First-principles data

| compound | space group | case | functional | remark | result |
|---|---|---|---|---|---|
| Y3AgCu2 | P4/mmm | - | PBEsol | - | B0 76 GPa |
| RbAgH2Br4 | I222 | (010) surface, 12.1-Å-thick slab | r2SCAN+D3(BJ)-ATM | doubtful: the cells may differ in a second way, such as a distortion that only some of them made, so their differences needn't come from the stated change | surface energy γ 0.1 J/m² |
| Sb3As5Te6 | Pm | - | LDA | doubtful: it relaxed to a cell whose proportions differ from the given one's by over 8% | formation enthalpy 0.0 eV per atom |
| Y8As3PS4 | R-3m | neutral As antisite on the S site (site 2 of 2), supercell of 32 atoms | r²SCAN | - | mean radial displacement of the defect's first coordination shell (positive outward) 0.011 Å; maximum atomic displacement in the host lattice 0.025 Å |
| NaAuO2 | Cmcm | (100) surface, 3.6-Å-thick slab | r2SCAN+D4 | - | CBM depth below vacuum 3.0 eV |
| Ta3MoN2 | P3m1 | C replacing N (next to 6 Ta), 1 out of 8 | r2SCAN+SOC | - | electronic density of states near the Fermi level (within about 0.4 eV) 0.485 states/eV per atom |
| HfTa3C2 | P63/mmc | - | r²SCAN | - | unit cell dimension a 3.134 Å; c lattice constant 20.23 Å |
| CaPdPtGe2 | I-4m2 | (100) surface, 4.3-Å-thick slab | PBEsol | - | calculated bandgap 0.0 eV |
| Cu2CrSe4 | I-42m | 2D sheet, 2L | rVV10 | - | CBM depth below vacuum 4.9 eV |
| Fe8Ga | Immm | - | HSE06 | - | net magnetization 2.4 μB per atom |
| NbSi | P213 | vanadium replacing Nb, 1 out of 16 | PBEsol | - | electronic density of states near the Fermi level (within about 0.4 eV) 0.518 states/eV per atom |
| La2Sn2O7 pyrochlore | - | Si replacing O (next to 2 Sn), 1 out of 28 | PBEsol | - | ΔE_sub 8.7 eV |
| Zr3SSe3Te2 | P3m1 | Sc replacing Zr (site 3 of 3), 1 out of 12 | r2SCAN+D3(BJ) | - | electronic density of states near the Fermi level (within about 0.4 eV) 0.171 states/eV per atom |
| Hf2Zr3N4 | P-3m1 | - | PBEsol | - | softest optical mode frequency at q = 0 (negative if unstable) 44.88 cm^-1 |
| Nb2Rh3Ni3 | Pmmm | neutral Rh antisite on the Ni site (next to 4 Nb, 4 Ni and 4 Rh), supercell of 32 atoms | PBEsol | - | electronic density of states near the Fermi level (within about 0.4 eV) 0.638 states/eV per atom |
| RhNiZn2 | P4/mmm | neutral Ni antisite on the Zn site, 32-atom host supercell, chemical potentials taken from the elemental phases | PBEsol | - | formation energy 1.1 eV |